Tl2Mn3Br8 [C2/m]; r2SCAN+U+rVV10; effective mass of electrons 4.80 m0
Au₆Ga₂Ge [C2/m]; r2SCAN; ε″ (interband, 0.5 eV) 103; ε″ (interband, 0.75 eV) 72; ε″ (interband, 1 eV) 52; ε″ (interband, 1.25 eV) 41; ε″ (interband, 1.5 eV) 32; ε″ (interband, 2 eV) 18
AuZn₂Ga [P2₁/m]; r2SCAN; real permittivity ε′ at 633 nm -14; imaginary part of the dielectric function at 633 nm 27
Ca₂YAu [P4mm]; r2SCAN; principal component of the electric field gradient at the yttrium site 2.37 ×10²¹ V/m²; quadrupole asymmetry parameter for yttrium 0.00
CsAu₃Se₂ [P-3m1]; r2SCAN+rVV10; effective mass of electrons 0.35 m0
BaCu₂Te₂ [Pnma]; r2SCAN+rVV10; minimum Cu–Te interatomic distance 2.59 Å; minimum Ba–Te interatomic distance 3.39 Å
NaTl₂WF₆ [C2/m]; r2SCAN+U; atomic volume 16.1 A^3/atom
LaPd₂SbAs [P4/nmm]; r2SCAN; principal component of the electric field gradient at the lanthanum site -2.67 ×10²¹ V/m²; quadrupole asymmetry parameter for lanthanum 0.00; magnitude of the La quadrupole coupling constant 13.3 MHz; highest La NQR frequency 2.85 MHz; principal component of the electric field gradient at the antimony site 3.03 ×10²¹ V/m²; quadrupole asymmetry parameter for antimony 0.00
Ag2Mn3(P2O7)2 [P-1]; r2SCAN+U; m*_DOS (electrons) 0.97 m0; conduction band effective density of states N_c at 300 K 2.4e+19 per cm³; gap to the next-higher conduction band in the same spin channel 1.11 eV; hole density-of-states effective mass 12 m0; effective density of states in the valence band at 300 K 1.1e+21 per cm³; spacing between the uppermost valence band and the next one of like spin 0.00 eV
As2Se3 [Pnma]; r2SCAN+rVV10; elastic stiffness constant C44 21.9 GPa; elastic stiffness constant C55 14.9 GPa; elastic stiffness constant C66 2.1 GPa
Rb₃U₂O₅F₂ [Cmcm]; HSE06; max. abs. magnetic moment per U atom (within atomic spheres) 1.68 μB
UNCl [P4/nmm]; r2SCAN; mean U Bader volume 18.3 Å^3; mean N Bader volume 11.9 Å^3; mean Cl Bader volume 24.2 Å^3